A neutral P vacancy (site 3 of 3) in CuGe2P3 in Cc (36-atom cell) was studied in r2SCAN+D3(BJ)+SOC, where its calculated HOMO-LUMO gap equals 0.000 eV.
Within vdW-DF-C09, neutral V_S (site 1 of 7) in ordered Hf0.75Zr0.25S1.75Se0.25 in Pm, no. 6 (24-atom cell) (remark: doubtful: the moment doesn't fit the electron count, so bands are partly filled on this k-mesh) is found to have a calculated HOMO-LUMO gap of 0.000 eV.
Sb_Sn in Cl5RbSn2 in Fmmm, no. 69 (1 in 8) was studied in r2SCANh, where its calculated HOMO-LUMO gap equals 1.829 eV, its cell spin magnetic moment equals 1 Bohr magnetons and its maximum site-projected spin moment equals 0.609 Bohr magnetons.
Neutral V_Ge (site 2 of 2) in ordered Sn0.0625Ge0.125Si0.8125 in P-42m, no. 111 (32-atom cell) was studied in HSE06, where its calculated HOMO-LUMO gap equals 0.000 eV.
Within PBEsol, Zn_Ga (site 1 of 2) in Cu3Ga4InO8 in Pmm2, no. 25 (1 in 8) is found to have a calculated HOMO-LUMO gap of 0.000 eV.
Within PBEsol0, Ag_Cu (site 2 of 2) in Cu3O8V2 in P21/c, no. 14 (1 in 6) (remark: not the ground state) is found to have a calculated HOMO-LUMO gap of 2.691 eV, a cell spin magnetic moment of 4 Bohr magnetons and a maximum site-projected spin moment of 0.734 Bohr magnetons.
Within HSE06+D3(BJ), Sc_Ti in S6SnTiZr in P3m1, no. 156 (1 in 4) is found to have a calculated HOMO-LUMO gap of 0.000 eV.
Within N12, neutral Ag_In in Ag4BiIn in F-43m, no. 216 (24-atom cell) is found to have a calculated HOMO-LUMO gap of 0.000 eV.
In_Bi (site 4 of 4) in Bi8Te3 in C2/m, no. 12 (1 in 24) was studied in HSE03, where its calculated HOMO-LUMO gap equals 0.000 eV.
Cd_P in wurtzite-derived Mg2N3P (12.5% Cd) was studied in HSE06 (remark: doubtful: the k-mesh, or the interpolation on it, may be too coarse), where its calculated HOMO-LUMO gap equals 0.345 eV.
Neutral Ga_Al (next to 4 Al, 4 Ga and 4 Nb) in ordered NbGa1.5Al1.5 in P-4m2, no. 115 (32-atom cell) was studied in HSE06, where its calculated HOMO-LUMO gap equals 0.000 eV.
As substituting for Se in Sn3SeTe2 in P-3m1 (1 in 4) was studied in LDA, where its calculated HOMO-LUMO gap equals 0.000 eV.